First-principles data

With r2SCAN with semicore states, we obtain for an O atom (bonded to 1 In, 1 Ga and 1 Zn at 1.79 to 2.13 Å) in amorphous InGaZnO4 (cooled at 270 K/ps) (defect-free, quenched sample 3) (remark: such values missed their lab check; a learned potential made the glass) a nuclear quadrupole coupling constant C_Q of ¹⁷O of 5.00 MHz.